Simulation summary

We ran TASK on YAsTe (Pnma) (under +3% shear between [001] and [100]) (remark: doubtful: the cells may differ in a second way, such as a distortion that only some of them made, so their differences needn't come from the stated change) and found that its R(589 nm) is 39.40 %, its refractive index at 589 nm is 3.951, its extinction coefficient at 589 nm is 1.252, its refractive index at 193 nm is 1.627 and its extinction coefficient at 193 nm is 2.280. When SnNbSe4 (C2/m) is calculated with r²SCAN+rVV10, the R(589 nm) is 31.20 %, the refractive index at 589 nm is 2.390, the extinction coefficient at 589 nm is 1.550, the refractive index at 193 nm is 1.748 and the extinction coefficient at 193 nm is 2.325. We ran LDA on Pt5Ag (Cmmm) and found that its R(589 nm) is 74.65 %, its refractive index at 589 nm is 1.982, its extinction coefficient at 589 nm is 4.731, its refractive index at 193 nm is 1.654 and its extinction coefficient at 193 nm is 1.355. When Au6InSn (Cmmm) (under +2.25% shear between [100] and [010]) is calculated with optB88-vdW, the R(589 nm) is 70.83 %, the refractive index at 589 nm is 1.900, the extinction coefficient at 589 nm is 4.201, the refractive index at 193 nm is 1.196 and the extinction coefficient at 193 nm is 1.789. We ran r2SCAN on Pt5Cu (P-62m) and found that its R(589 nm) is 68.99 %, its refractive index at 589 nm is 2.266, its extinction coefficient at 589 nm is 4.308, its refractive index at 193 nm is 1.440 and its extinction coefficient at 193 nm is 1.396. When YAu2SnAl (P4/nmm) is calculated with MS-B86bl (remark: doubtful), the R(589 nm) is 52.05 % and the extinction coefficient at 589 nm is 3.009. When ordered Cd0.8Hg0.2O (I4/m) is calculated with PBEsol, the R(589 nm) is 26.25 %, the refractive index at 589 nm is 2.893, the refractive index at 193 nm is 1.821 and the extinction coefficient at 193 nm is 1.293. When ordered HgSe0.75S0.25 (Cc) is calculated with MVS (remark: doubtful: the cells may differ in a second way, such as a distortion that only some of them made, so their differences needn't come from the stated change), the R(589 nm) is 24.71 %. We ran MGGAC on V3Mo5 (P4/mmm) and found that its R(589 nm) is 59.19 %, its refractive index at 589 nm is 3.856, its extinction coefficient at 589 nm is 3.770, its refractive index at 193 nm is 0.824 and its extinction coefficient at 193 nm is 3.003. We ran rSCAN on Zr2GeSbTe2 (P-4m2) and found that its R(589 nm) is 49.73 %, its refractive index at 589 nm is 4.199, its extinction coefficient at 589 nm is 2.526, its refractive index at 193 nm is 1.210 and its extinction coefficient at 193 nm is 2.552. When cubic lanthanum indate is calculated with HSE06+BSE, the R(589 nm) is 14.62 % and the refractive index at 589 nm is 2.238. When Cu3BiTe4 (P-43m) is calculated with PBEsol, the R(589 nm) is 38.90 %, the refractive index at 589 nm is 2.943, the extinction coefficient at 589 nm is 1.929, the refractive index at 193 nm is 1.438 and the extinction coefficient at 193 nm is 1.837. When Mg4Pt2GaSn (P-6m2) is calculated with mBEEF, the R(589 nm) is 51.05 %, the refractive index at 589 nm is 3.003, the extinction coefficient at 589 nm is 2.918, the refractive index at 193 nm is 1.283 and the extinction coefficient at 193 nm is 1.783. When ordered Zr0.8Ti0.2In (P4/mmm) is calculated with PBEsol, the R(589 nm) is 48.23 %, the refractive index at 589 nm is 3.151, the extinction coefficient at 589 nm is 2.667, the refractive index at 193 nm is 0.928 and the extinction coefficient at 193 nm is 2.793. We ran PBEsol on Mo2Cu3 (P4/nmm) (using the Ta2Cu3 cell parameters) (remark: doubtful) and found that its R(589 nm) is 57.30 %, its refractive index at 589 nm is 2.959 and its extinction coefficient at 589 nm is 3.471. We ran PBEsol on Hf3Ru (Pm-3n) and found that its R(589 nm) is 65.58 %, its refractive index at 589 nm is 4.107, its extinction coefficient at 589 nm is 4.652, its refractive index at 193 nm is 1.829 and its extinction coefficient at 193 nm is 2.165. We ran r2SCAN on Ag6InSn (P-6m2) and found that its R(589 nm) is 77.13 %, its refractive index at 589 nm is 1.447, its extinction coefficient at 589 nm is 4.396 and its extinction coefficient at 193 nm is 1.471. We ran vdW-DF-cx on V3B2 (P4/mbm) (under biaxial strain of -0.8% in the (001) plane) and found that its R(589 nm) is 53.45 %, its refractive index at 589 nm is 3.809, its extinction coefficient at 589 nm is 3.100, its refractive index at 193 nm is 1.400 and its extinction coefficient at 193 nm is 2.631. When Cu6Ga2BiSb (P-6m2) is calculated with PBEsol, the R(589 nm) is 75.08 %, the refractive index at 589 nm is 1.878, the extinction coefficient at 589 nm is 4.676, the refractive index at 193 nm is 0.825 and the extinction coefficient at 193 nm is 2.103. We ran PBEsol on TiAlO3 (Pnma) (+3% biaxial strain in the (001) plane) and found that its R(589 nm) is 13.73 %, its refractive index at 589 nm is 2.108, its extinction coefficient at 589 nm is 0.338, its refractive index at 193 nm is 2.341 and its extinction coefficient at 193 nm is 1.368. We ran r2SCAN on Th2NiSnN2As2 (P-4m2) and found that its R(589 nm) is 41.07 %, its refractive index at 589 nm is 4.136, its extinction coefficient at 589 nm is 1.302, its refractive index at 193 nm is 1.328 and its extinction coefficient at 193 nm is 2.464. We ran r2SCAN on TiCo2CuAlGa (Pmm2) (Pmm2-type order, 50% pairs of dissimilar atoms) and found that its R(589 nm) is 50.28 %, its refractive index at 589 nm is 4.090, its extinction coefficient at 589 nm is 2.645, its refractive index at 193 nm is 1.547 and its extinction coefficient at 193 nm is 2.336. When Co3BiO8 (R-3m) (at 20 GPa) is calculated with r2SCAN, the R(589 nm) is 28.30 %, the refractive index at 589 nm is 3.259, the extinction coefficient at 589 nm is 0.206, the refractive index at 193 nm is 0.940 and the extinction coefficient at 193 nm is 1.560. When Co2PdGeSi2 (P4/mmm) (at 6 GPa) is calculated with r2SCAN, the R(589 nm) is 52.77 %, the refractive index at 589 nm is 2.518, the extinction coefficient at 589 nm is 2.991, the refractive index at 193 nm is 2.708 and the extinction coefficient at 193 nm is 2.629. When NbCo (P2/m) is calculated with PBEsol, the R(589 nm) is 61.66 %, the refractive index at 589 nm is 3.548, the extinction coefficient at 589 nm is 4.041, the refractive index at 193 nm is 0.865 and the extinction coefficient at 193 nm is 2.692. When TaTi2C (Cmmm) is calculated with MS2, the R(589 nm) is 51.72 %, the refractive index at 589 nm is 3.155, the extinction coefficient at 589 nm is 2.979, the refractive index at 193 nm is 1.650 and the extinction coefficient at 193 nm is 2.261. We ran r2SCAN on Nb3C (Cmcm) and found that its R(589 nm) is 56.34 %, its refractive index at 589 nm is 3.800, its extinction coefficient at 589 nm is 3.431, its refractive index at 193 nm is 1.793 and its extinction coefficient at 193 nm is 2.833. When Mn2FePtPd2 (P4mm) (+3% uniaxial deformation along [110]) is calculated with PBEsol (remark: not the ground state), the R(589 nm) is 54.77 %, the refractive index at 589 nm is 2.790, the extinction coefficient at 589 nm is 3.211, the refractive index at 193 nm is 1.040 and the extinction coefficient at 193 nm is 1.725. We ran LAK on AcAgSeO6 (P312) and found that its R(589 nm) is 23.34 %, its refractive index at 589 nm is 1.435, its extinction coefficient at 589 nm is 1.248, its refractive index at 193 nm is 1.938 and its extinction coefficient at 193 nm is 0.249. We ran PBEsol on Ti3Rh2Cu2Al (Pmm2) (under biaxial strain of +2.4% in the (001) plane) and found that its R(589 nm) is 53.03 %, its refractive index at 589 nm is 3.168, its extinction coefficient at 589 nm is 3.100, its refractive index at 193 nm is 1.243 and its extinction coefficient at 193 nm is 2.124. We ran LDA on WNi3 (P6_3/mmc) (under biaxial strain of +3.6% in the (11-20) plane) and found that its R(589 nm) is 66.44 %, its refractive index at 589 nm is 4.579, its extinction coefficient at 589 nm is 4.843, its refractive index at 193 nm is 1.035 and its extinction coefficient at 193 nm is 2.059. When IrPb (Cmcm) is calculated with SCAN, the R(589 nm) is 54.37 %, the refractive index at 589 nm is 2.616, the extinction coefficient at 589 nm is 3.140, the refractive index at 193 nm is 1.216 and the extinction coefficient at 193 nm is 2.316.